Computed values

Compound  Symmetry  Case  Theory  Remark  Result
Ti2Cu2InGa  P-6m2  -  PET-OMAD-S (machine-learned potential)  -  lowest optical phonon at the zone centre (negative if imaginary) 25.22 cm⁻¹
CuAuLaCa  F-43m  -  PBEsol  without LO-TO splitting  top optical phonon 176 cm-1
2H-AlAuO2  P63/mmc  -  r2SCAN  -  volume 11.1 Å³/atom
Zn2Hg2CdSe5  R3m  -  PET-OMAD-S (machine-learned potential)  -  elastic constant C44 16.04 GPa; Poisson's ratio (Hill average) 0.352; longitudinal speed of sound in a polycrystal 3.425 km/s; transverse speed of sound in a polycrystal 1.638 km/s; elastic Debye temperature 185.1 K
Zr2SbS  R3m  -  optB86b-vdW  -  volume 20.7 Å³/atom
zircon-type lutetium orthovanadate  -  under uniaxial strain of +2.4% in the [001] direction  PBEsol  -  energy relative to the unstrained cell 5.549 meV/atom; uniaxial stress, positive in tension 5.695 GPa
ScZr2MgN  P4/mmm  +2.4% biaxial strain in the (001) plane, other dimensions held  PET-OMat-S (machine-learned potential)  -  energy relative to the unstrained cell 18.18 meV/atom; mean in-plane stress, positive in tension 6.223 GPa
GaInCu2Te2Se2  P1  -  PBEsol  -  bulk modulus 59 GPa